Calculated properties

According to r²SCAN, a neutral Te-site vacancy (V_Te) (site 4 of 6) in a sheet of ScBiSb2Te6 (supercell size: 20 atoms) (remark: doubtful) has an ionization potential (IP) of 4.81 eV.
According to DFT-LDA, a free-standing 2D crystal of Na2ReI6 [R-3] (2-layer stack) has an ionization potential (IP) of 5.97 eV.